Simulation summary

PBEsol on r2SCAN+rVV10 geometries run on vacuum-separated HfO₂ (001) slab containing 6 cation planes and constructed from the non-centrosymmetric orthorhombic structure (space group Pca2_1), polar axis c, 1×2 cell, with 2 × (OH⁻ added on the positive face and H⁺ added on the negative face), doped with 1 N for O and 1 F for O per 52 Å² cell, dopants in the outermost cation layer at the polarization's negative face (remark: the same calculation in r2SCAN+rVV10 missed its lab check) finished: dopant segregation energy ΔE_seg from the middle of the film (negative when favoured) = -1.612 eV per N